Simulation summary

When an O atom (bonded to 2 In and 1 Ga; 3.96 Å from the defect) at an O vacancy (charge +2; the missing O was bonded to 2 In and 1 Ga; nearest metals Ga at 2.1 Å, In at 2.4 Å, In at 2.7 Å, Ga at 3.0 Å and Ga at 3.4 Å) in amorphous In-Ga-O with In:Ga = 1:2 is calculated with LAK on r²SCAN geometries (remark: such values missed their lab check; a learned potential made the glass), the quadrupole coupling C_Q of ¹⁷O is 3.43 MHz.